Simulation summary

We ran r2SCAN+D3(BJ) on wurtzite aluminum arsenide (remark: doubtful: it includes the strain energy of another functional's geometry) and found that its E − E_ZB is 6.73 meV atom⁻¹. When wurtzite boron phosphide in P6₃mc is calculated with WC, the E − E_ZB is 10.35 meV atom⁻¹. We ran revTPSS on wurtzite GaAs in P63mc and found that its E − E_ZB is 8.63 meV atom⁻¹. We ran revPBE on BCT-zinc oxide (remark: doubtful: it includes the strain energy of another functional's geometry) and found that its E − E_ZB is 10.08 meV atom⁻¹.